1. Ti3TeS4 [R-3m]: r2SCAN E_f -1.44 eV per atom
2. Ti2VB8 [C2/m]: r2SCAN E_f -0.75 eV per atom
3. Ca₂Ir₅Ga₂ [#166]: r2SCAN E_f -0.56 eV per atom
4. MgTiSnO₂(AsO₄)₂ [#2]: r2SCAN+rVV10 E_f -2.11 eV per atom
5. Ni₄GaGe [#31]: r2SCAN E_f -0.30 eV per atom
6. Li₆Mo₂Te₃Se₄ [#5]: r2SCAN+rVV10 E_f -0.95 eV per atom
7. Ga₂TiO₅ [#14]: HSE06 E_f -2.39 eV per atom
8. half-Heusler MgNiSb [F-43m]: r2SCAN+rVV10 E_f -0.43 eV per atom
9. Ta6NbPdSe [P4/nmm]: rev-vdW-DF2 E_f -0.24 eV per atom
10. Pd₈InB [#164]: PBEsol E_f -0.30 eV per atom
11. ZrSi [#65]: r2SCAN E_f -0.93 eV per atom [measured: ZrSi (phase not stated): formation enthalpy -0.802 eV/atom (298 K)]
12. rhodonite (MnSiO₃): r2SCAN+U E_f -2.71 eV per atom [measured: formation enthalpy -1265 kJ/mol (rhodonite, 298 K)]
13. Ca₅GdF₁₂ [#155]: r2SCAN E_f -4.00 eV per atom
14. Bi₂Sn₄SiO₁₃ [#15]: r2SCAN+rVV10 E_f -1.92 eV per atom
15. RbAgPtS₃ [#11]: r2SCAN E_f -0.55 eV per atom
16. CsLa₂Te₃ [#194]: r2SCAN+rVV10 E_f -1.78 eV per atom
17. Rb₂Sn₂O₃ [#166]: HSE06 E_f -1.40 eV per atom
18. Ge₃₄Sb₅ [#2]: r2SCAN+rVV10 E_f 0.07 eV per atom
19. CuIn₂AsTe₂ [#119]: r2SCAN+rVV10 E_f -0.34 eV per atom
20. hexagonal YGaO₃ [#185]: r2SCAN E_f -2.99 eV per atom
21. Sb₂As₂OSe₂S₃ [#4]: r2SCAN+D4 E_f -0.39 eV per atom
22. BaCa2(O2)3 [C2/c]: r2SCAN E_f -2.10 eV per atom
23. LaSbO₃ [#62]: PBE0 E_f -2.41 eV per atom
24. NaSb₂Te₂ [#166]: r2SCAN+rVV10 E_f -0.38 eV per atom